compound & space group & case & theory & remark & result \\
\hline
Hg3SSeTe & Imm2 & - & Stillinger-Weber (force field) & without LO-TO splitting & highest phonon wavenumber at q = 0 (without LO–TO splitting) 333 cm^-1 \\
PbSi7 & Pm & on the lattice of GeSi7 & revTPSS & - & D(E) averaged from about 0.2 eV below to about 0.2 eV above EF 0.092 states/eV per atom \\
HfSSe & - & 2D sheet, εxx = +3.2%, other strain components zero, x ∥ shortest lattice vector & DFT-PBEsol & doubtful & valence band maximum below the vacuum level 5.71 eV \\
ordered In0.4Ga0.6As & Imm2 & (001)-plane biaxial strain: -2.4%, cell clamped out of plane & DFT (LDA) & - & E_strained − E_unstrained 13.72 meV atom⁻¹; half-trace of the in-plane stress tensor (compression negative) -3.999 GPa \\
B5P4Sb & Imm2 & - & revPBE+D3(BJ) & - & calculated energy band gap 0.51 eV \\
ordered Hf0.5Zr0.5GeO4 & I-4 & ε_[110] = -1.5%, uniaxial & DFT-PBE & doubtful & harmonic mean of the directional hole effective masses 1.458 m_0 \\
Pb4C3Ge & P-4m2 & -1% biaxial strain in the (001) plane & DFT-PBEsol & - & calculated energy band gap 0.00 eV \\
AlIn2Sb3 & I-4m2 & (001) biaxial strain, ε = +1% & HSE06@PBE & - & calculated energy band gap 0.68 eV \\
ZnMg5O6 & P2/m & - & DFT-PBE & - & a-axis length 5.219 Å; cell length b 3.016 Å; lattice parameter c 7.381 Å; density 4.043 g/cm³; ⟨dNN⟩ 2.121 Å; interaxial angle β in the conventional cell 90.02 ° \\
Sn2Ag & Fm-3m & in the unit cell of IrSn2 & DFT-PBEsol & - & softest optical mode frequency at q = 0 (negative if unstable) 140.1 cm^-1 \\
Hg2Ca2CSe & P-6 & - & PET-OMat-S (machine-learned potential) & - & atomic volume 22.4 A^3/atom \\
Sn3Sr2BaO9 & P4/mmm & ε_[110] = +2.4%, uniaxial & DFT-PBEsol & - & E_strained − E_unstrained 5.266 meV atom⁻¹; applied uniaxial stress (σ > 0 for tension) 5.323 GPa \\